gaseous PtO, name: platinum monoxide
functional: binary-encounter-Bethe (BEB) theory on G0W0 levels//ωB97X-D3(BJ)
remark: not checked against measurements
k_iz (Maxwellian, T_e = 2 eV): 3e-16 m³/s
k_iz (Maxwellian, T_e = 3 eV): 2.3e-15 m³/s
k_iz (Maxwellian, T_e = 5 eV): 1.3e-14 m³/s
k_iz (Maxwellian, T_e = 10 eV): 6.3e-14 m³/s